First-principles data

Calculations on the (110) surface of TaC (space group F-43m) (17.0 Å film) with PET-OMAD-S (machine-learned potential) yield a surface energy of 2.50 J/m². In experiments on TaC (phase not stated), the mean surface energy is 1.29 J/m² (1373 K).

With DFT-PBEsol, we obtain for the (110) surface of WNi (space group No. 123) (t$_{film}$ = 11.3 Å) a surface energy of 3.08 J/m².

With PBE+D3, we obtain for the (0001) surface of Ag (space group R-3m) (21.0 Å film) (remark: doubtful: it includes the strain energy of another functional's geometry) a surface energy of 1.35 J/m². Experimentally, Ag (Fm-3m) has a mean surface energy of 1.13 J/m².

Calculations on a neutral Mo vacancy (V$_\text{Mo}$) in ordered W$_{0.5}$Mo$_{0.5}$O$_3$ (space group No. 85) (periodic cell with 32 atoms) with DFT-PBE yield a net spin moment of the cell of 5.965 μB and a largest spin moment on one atom of 0.931 μB.

Calculations on Pb2Bi2Te5 (space group Cm) with HSE06@PBE yield a calculated smallest direct gap of 0.443 eV.

With DFT-PBE, we obtain for zinc blende indium phosphide (space group No. 216) a lattice constant a of 5.959 Å, a density of 4.576 g/cm³, a mean distance to the nearest neighbour of 2.580 Å and a shortest distance between two atoms of 2.580 Å. Measurements on InP (F-43m) find a = 5.87 Å (cubic, single crystal) and a density of 4.81 g/cm³ (cubic, 300 K).

Calculations on ordered Ge$_{0.375}$Si$_{0.625}$ (space group No. 6) with DFT-PBEsol yield a calculated widest gap near the Fermi level of 0.336 eV and a calculated gap between filled and empty levels of 0.336 eV.

With DFT-r2SCAN, we obtain for B substituting for Si (next to 1 Ge and 3 Si) in SnGeSi (space group P3m1) (25% B) a lattice constant a of 4.050 Å, a lattice constant c of 10.24 Å, a mean distance from the doped site to its 4 nearest neighbours of 2.298 Å and a change in volume per atom of -5.552 %.

Calculations on a neutral interstitial O atom (O$_\text{i}$) in ordered Sn$_{0.125}$Ge$_{0.875}$ (space group No. 156) (periodic cell with 32 atoms) with DFT-PBEsol yield a largest shift of a host atom of 0.414 Å.

Calculations on the (11-20) surface of WC-type molybdenum mononitride (t$_{film}$ = 7.2 Å) with DFT-PBE yield a work function of 4.32 eV. In experiments on MoN (phase not stated), the work function is 5.33 eV (capacitor top electrode material).

Calculations on CsGeBr3 (space group I4/mcm) with PET-OMAD-S (machine-learned potential) yield an energy of formation of -1.24 eV per atom.

With PET-MAD-S 1.6 (machine-learned potential), we obtain for Nb$_4$P$_4$Se$_3$S (space group No. 5) a transverse speed of sound in a polycrystal of 3.291 km/s and an elastic Debye temperature of 423.0 K.